DFT results

zinc-blende ZnS(110), with one H2S for each top Zn, a third of them split into SH and H, C atom (in C5H16NSi, which has no bond to the surface; bonded to 3 H and Si; one of 3 alike) of reacted SiMe3(NMe2) (turned into C5H16NSi (with H from the slab, with no bond to the surface)), coverage 0.82 per nm² by r2SCAN+rVV10 (remark: the surface is metastable, as it has a lower form; other products may be lower) -> C–H bond length 1.09 angstrom, C–Si bond length 1.85 angstrom, z coordinate relative to the highest non-hydrogen atom of the slab without adsorbate 3.7 angstrom
alpha-gallium mononitride, aluminum incorporated on the gallium sublattice paired with beryllium incorporated on the gallium sublattice, charge 0, Cs symmetry, atom: the defect's Al, with 4 N as neighbours by r2SCAN meta-GGA -> Einstein frequency along the stiffest axis (all other atoms fixed) 479 1/cm, single-atom vibrational frequency along the axis of intermediate stiffness with all other atoms frozen 462 1/cm, Einstein wavenumber along the softest principal axis (all other atoms fixed) 416 1/cm
gas-phase ligand-exchange reaction RuOF4 + SiH2Cl2 → RuOClF3 + SiH2ClF by r2SCAN-D4//ωB97X-D3(BJ) (remark: not checked against measurements) -> H(products) − H(reactants) at 298 K -79.7 kJ/mol
OH-functionalized amorphous SiO2 at 4.1 OH/nm², etch step (*O)3SiF + HF(g) + iPrOH(g) → (*O)2SiF2 + *OH + CH3(CH(CH3)(OH))(g) (HF breaking the Si-O back bond, with iPrOH as the proton's relay), Si center, neighbors before reaction F (1.58 Å), O (1.60 Å), O (1.61 Å) and O (1.63 Å), scission of the 1.61 Å bond, 1.45 nm² cell by r2SCAN+rVV10 (remark: not checked against measurements; one patch of a glass that a learned potential made; one site of one small amorphous model; the reference surface relaxed to a lower form; the surface is metastable, as it has a lower form) -> total adsorption energy of the two co-adsorbed reactants (negative for exothermic adsorption) -1.54 eV